Computed values

| compound | symmetry | system | functional | remark | result |
|---|---|---|---|---|---|
| ZnO(10-10) (wurtzite), hydroxylated, with 3.0 terminal OH/nm², 3.0 bridging OH/nm² and 3.0 H<sub>2</sub>O/nm² | - | surface Zn atom (bonded to 4 O, and to O of the adsorbate; 1.4 Å below the adsorbate-free surface's top heavy atom) beside reacted HCOOH (split into CHO2 (on Zn) and H (on O)), at a coverage of 0.75/nm² | r2SCAN+rVV10 | other products may be lower | minimum bond distance r<sub>min</sub>(Zn–O) 1.98 Å; longest Zn–O bond length 2.06 Å; bond length between surface Zn and adsorbate O 2.24 Å |
| a-In–Ga–Zn–O with cation ratio In:Ga:Zn = 1:4:1 | - | In atom (bonded to 6 O; 4.00 Å from the defect) at an O vacancy holding two H (charge +2; as one H on metal and a hydroxyl; the missing O was bonded to 2 Ga and 1 Zn; nearest metals Ga at 1.8 Å, Ga at 1.9 Å, Zn at 2.6 Å, Ga at 2.9 Å and Ga at 3.7 Å) | r²SCAN | such values missed their lab check, which had only other elements; a learned potential made the glass | indium-115 quadrupolar coupling C_Q -250 MHz; EFG asymmetry parameter η 0.39 |
| θ-Al2O3 | C2/m | Ga on Al's site next to interstitial H, charge 0, spin 1/2, on the Al site with 4 O at a mean 1.77 Å, about C1 symmetry, nucleus: O with 3 Al at 1.77 to 1.88 Å, 2.22 Å from the atom with the most spin | PBEsol on HSE06 geometries | this charge is never the stable one | ¹⁷O Fermi contact term -38.0 MHz; axial component of the ¹⁷O hyperfine tensor, (A∥ − A<sub>iso</sub>)/2 -6.95 MHz; ¹⁷O quadrupolar coupling constant C<sub>Q</sub> 2.74 MHz; spin-up minus spin-down electron count in the atom's Voronoi cell 0.042 electrons |
| low quartz (SiO<sub>2</sub>) | - | Hf atom occupying a Si lattice site complexed with a F atom occupying an O lattice site, net spin moment: 1 μB for charge 0, 0 μB for charge -1, metastable defect configuration for charge 0 | HSE06 | one charge is never the lowest (negative U); it has rearranged away from the named sites; such energies were too low in their lab check | photon energy of vertical emission on electron capture at charge 0, if radiative 0.33 eV; vertical optical transition energy for electron ionization at q = -1 5.35 eV; vertical PL energy, valence band hole captured by the defect at q = -1 2.47 eV; vertical absorption energy for exciting a valence band electron to the defect at charge 0 7.49 eV |
| Pd_W in a-W<sub>36</sub>Si<sub>14</sub>N<sub>50</sub> | - | avg. over sites | r²SCAN | not checked against measurements; a learned potential made the glass; the glass settled further at some sites | formation energy of the substitutional atom, bulk Pd and W references 0.27 eV |
| atomic H adsorbed on Mo(110) precovered with 2.3 (EtCp) per nm² | - | 1.75 nm² cell | optB88-vdW//rev-vdW-DF2 | the same calculation in rev-vdW-DF2 missed its lab check on clean surfaces; the clean surface's cell may differ in width | coverage-induced change in adsorption energy from the clean surface (positive if weaker) 0.01 eV |
| Al(CH<sub>3</sub>)<sub>2</sub>F on Al-terminated D0₂₃-ZrAl<sub>3</sub>(110) | - | - | optB88-vdW//rev-vdW-DF2 | the same calculation in rev-vdW-DF2 missed its lab check; some starts fell apart, so it may be short-lived | binding energy to the surface (negative if bound) -1.51 eV; E<sub>form</sub> using solid Al and CH<sub>4</sub>, HF and H<sub>2</sub> gases as references -1.85 eV |
| lone O ad-atom on Rh(111) | - | - | r2SCAN+rVV10 | this method missed its lab check on barriers; the slab's magnetism may be an artefact | hopping barrier along the easiest diffusion direction 0.539 eV |
| anatase TiO<sub>2</sub> co-doped with 1 W on Ti and 2 N on O sites per 16 formula units | - | lowest-energy configuration found, zero stress, space group Pm, axes of the ideal anatase cell with a ≤ b | r2SCAN+rVV10 | this method missed its lab check | soft-mode frequency along the a axis 247 1/cm; b-axis soft-mode frequency 220 1/cm; soft-mode frequency ω<sub>s</sub> in the c direction 336 1/cm; relative contribution of the soft mode to the lattice dielectric constant along a 0.69; soft-mode fraction of the ionic dielectric constant along b 0.10; proportion of the ionic dielectric response along c arising from the soft phonon 0.54 |
| In-Ga-O in the amorphous phase (In:Ga at. ratio 2:1) | - | O atom (bonded to 3 In and 1 Ga; 3.19 Å from the defect) at an O vacancy (charge +2; the missing O was bonded to 2 In and 1 Ga; nearest metals In at 2.0 Å, In at 2.1 Å, Ga at 2.4 Å, In at 2.9 Å and Ga at 3.4 Å) | HSE06 on r2SCAN geometries | such values missed their lab check; a learned potential made the glass; includes a lasting rearrangement of the glass | oxygen-17 quadrupolar coupling C_Q -3.26 MHz |
| reaction Ni(dmap)2* → Ni(CH3N(CH3)CHCH(CH3)O)(dmap)* + H* on Ni/Si-terminated NiSi(111) precovered with 2.6 N(CH3)2 per nm² | - | 1.54 nm² cell, dmap: 1-dimethylamino-2-propoxide | rev-vdW-DF2 | this method missed its lab check on clean surfaces' barriers; the layer rearranges into a higher form than its reference, and a lower one may exist; the clean surface was searched harder than the layer | E<sub>TS</sub>(covered) − E<sub>TS</sub>(clean), both relative to the gas phase 2.11 eV |
| polar orthorhombic (Pca21) ZrO2 with Mg on 3.12% of the cation sites and Nb on 6.25% of the cation sites | - | stress-free, one quasi-random Zr29Nb2MgO64 cell, uniform polarization reversal with oxygen crossing the cation planes, through Pbcm | HSE06 on r2SCAN+rVV10 geometries | - | computed energy band gap (at the transition state) 4.72 eV |
| monoclinic Ga<sub>2</sub>O<sub>3</sub> | - | Sn atom occupying a Ga lattice site complexed with a N atom occupying an O lattice site, lowest-energy structure taken separately for each charge | DD-r2SCAN | the pair may not be bound; not checked against measurements | algebraically smallest eigenvalue of P<sub>ij</sub>, the elastic dipole tensor, in the +2 charge state with E<sub>F</sub> at the valence-band edge (positive if the crystal expands) 0.6 eV; P<sub>2</sub> (principal elastic dipole components ordered P<sub>1</sub> ≤ P<sub>2</sub> ≤ P<sub>3</sub>, positive = expansive), q = +2, E<sub>F</sub> = E<sub>VBM</sub> 13.8 eV; P<sub>max</sub>(q = +2, E<sub>F</sub> = E<sub>VBM</sub>), largest eigenvalue of the elastic dipole tensor (positive = expansion) 18.0 eV |
| Ru<sub>2</sub>Al<sub>3</sub> | I4/mmm | B hopping between interstitial positions, at the top of the highest barrier on the 3D diffusion pathway, 2 Ru and 2 Al neighboring B | r²SCAN | rough, from a coarse k-mesh | V<sub>rel</sub> 13.3 Å3 |
| reaction Mo((CH3)3CN)2(N(CH3)2)2* → Mo((CH3)3CN)2(CH3NCH2)(N(CH3)2)* + H* on Si-terminated tetragonal MoSi2(112) precovered with 4.8 H per nm² | - | surface cell area 1.65 nm² | RPBE//rev-vdW-DF2 | the barrier may be far too high, as the path may not begin at the reactant's lowest pose; the surface itself rearranges; the layer rearranges into a higher form than its reference, and a lower one may exist | saddle-point energy with respect to the gaseous reactant 2.29 eV; E<sub>TS</sub>(covered) − E<sub>TS</sub>(clean), both relative to the gas phase 0.24 eV |
| β-Si<sub>3</sub>N<sub>4</sub>(10-10) slab with 2.3 HBr adsorbed per nm² of its initially bare face | - | 1.32 nm² surface cell | r2SCAN+rVV10 | a rebuilt layer, which a real surface needn't reach; from a provisional projection | ⟨ICOHP⟩ of Br–Si bonds, added Br bound to 1 Si -6.97 eV; mean bromine–silicon bond order (ICOBI) for added bromine bound to 1 Si 0.90 |
| amorphous Ta<sub>2</sub>O<sub>5</sub> surface at a coverage of 4.7 OH per nm² | - | C atom (bonded to 2 H, C and S) of intact adsorbed EtSH, at a coverage of 0.79/nm² | r2SCAN ΔSCF on r2SCAN+rVV10 geometries | its lab check passed, but had no case like this; one small patch, and a learned potential made the glass; the surface is metastable, as it has a lower form | C 1s BE (vs. E<sub>vac</sub> of the adsorbate-free surface, one-point calibration to experiment) 290.48 eV |
| addition reaction WOF<sub>4</sub> + HF → W(OH)F<sub>5</sub> in the gas phase | - | - | ωB97X-D3(BJ) (ωB97X-V for some structures) | - | singlet TS entropy relative to isolated reactants (T = 298 K, p = 1 bar) -140.1 J/(mol K); zero-point energy correction to the activation enthalpy from separated reactants (singlet pathway) 0.2 kJ mol⁻¹ |
| aqueous conversion of [Hf(C6H4O2)(OH)(H2O)4]⁺ (pentagonal bipyramidal, singlet, ligand bound by 2 phenolic O) to [Hf(C6H4O2)(OH)(H2O)5]⁺ (dodecahedral, singlet, ligand bound by 2 phenolic O) | - | balanced by liquid water; ligand, in any protonation state: catecholate | LC-ωPBE-D3(BJ)/SMD//B3LYP-D4 with no outer waters | not checked against measurements | ΔG° at 25 °C 31.3 kJ mol⁻¹ |
| hydroxylated anatase TiO<sub>2</sub>(001) slab with 4.7 terminally bound OH per nm² of surface | - | Si atom (in C4H12NSi; bonded to 2 H and N, and to O of the surface) of the adsorbed product of the step O-H* + SiH2(NEt2)2 → O-SiH2(NEt2)* + HNEt2, at a coverage of 0.78/nm² | r2SCAN on r2SCAN+rVV10 geometries | the real surface's full reconstruction is left out; the product may have lower forms | Q<sub>Bader</sub> of Si (ground state) 2.89 e; final-state Bader charge of Si, including the core-hole charge 2.52 e; Bader electrons gained by the adsorbate upon core-hole creation (overestimates the charge transfer) 0.24 |
| amorphous In-Ga oxide (In:Ga = 3:1) | - | O atom (bonded to 4 In; 2.98 Å from the defect) at an O vacancy (charge 0; the missing O was bonded to 3 In; nearest metals In at 1.6 Å, In at 1.8 Å, In at 2.3 Å, Ga at 3.6 Å and In at 3.8 Å) | r²SCAN | not checked against measurements; a learned potential made the glass; with the core hole its sign may differ | initial-state contribution to the O 1s binding energy shift from the average over O atoms in the defect-free film 0.34 eV; change in the atom's initial-state O 1s binding energy on introducing the defect -0.03 eV |
| RhSi | Pnma | P hopping between interstitial positions, in its stable configuration P displaces Si and occupies its site, along [010], where diffusion is fastest, PH<sub>3</sub> and H<sub>2</sub> partial pressures of 1 bar each, dilute limit assumed, compound formation neglected | PBEsol + harmonic transition-state theory on rescaled r2SCAN geometries and vibrations | not checked against measurements; the lowest interstitial has a host atom off its site, which may take a high barrier to reach; in the undisturbed crystal it would dissolve less, bind to vacancies more strongly and perhaps move faster; one saddle of the network is mostly a move of host atoms, with an assumed prefactor; one hop wasn't confirmed by a DFT saddle, so a barrier may be higher; reaching this path from the most stable site may cost more | common logarithm of the permeability coefficient in atoms per metre per second at 100 °C -23.1; common logarithm of the permeability coefficient in atoms per metre per second at 400 °C -2.8; common logarithm of the permeability coefficient in atoms per metre per second at 800 °C 6.7 |
| bilayer of boron phosphide on WSSe (S-W-Se from the bottom) sliding from AbA Bc to AbA Ca stacking | - | stacking notation starts at the bottom, capitals mark anions, common in-plane lattice imposed on the layers | rev-vdW-DF2 | not checked against measurements; only one of the two stackings is stable, so it can't switch | change in the electrostatic potential offset (upper vacuum plateau minus lower) 41.8 mV; reversible 2D polarisation P<sub>⊥</sub> (half the absolute change in perpendicular dipole moment per unit area) 0.185 pC/m |
| hafnon (HfSiO<sub>4</sub>) | - | Ti atom occupying a Hf lattice site complexed with an Al atom occupying a Si lattice site, charge 0, spin 1/2, about Cs symmetry, nucleus: Al with 4 O at 1.70 to 1.83 Å, part of the defect, 1.83 Å from the atom with the most spin | HSE06 | the isotropic part lacks core polarization | ²⁷Al Fermi contact coupling A<sub>iso</sub> -21.1 MHz; ²⁷Al anisotropic hyperfine constant b (A∥ = a + 2b) 1.46 MHz |